Simulation summary

amorphous SiO2 with 4.1 OH per nm², C atom (in a molecule with no bond to the surface; bonded to 3 H and N; one of 4 alike) of intact adsorbed SiMe2(NMe2)2, coverage 0.69 per nm² by PBEsol ΔSCF on r2SCAN+rVV10 geometries (remark: not checked against measurements; one small patch, and a learned potential made the glass; the surface is metastable, as it has a lower form) -> ΔEb(C 1s) vs. C bound to 3 H and one N in gaseous (CH3)2Si[N(CH3)2]2 0.31 eV
Si(100)-(2×1) with two H atoms per dimer, one at each end, C atom (in C5H9O2; bonded to H and 2 C) of reacted acetylacetone (enol) (turned into C5H9O2 (with H from the slab, on Si)), adsorption density 0.85 nm⁻² by HSE06 ΔSCF on r2SCAN+rVV10 geometries (remark: not checked against measurements; other products may be lower) -> C 1s BE shift (ref. C bound to H and 2 C in Hacac vapor) -1.80 eV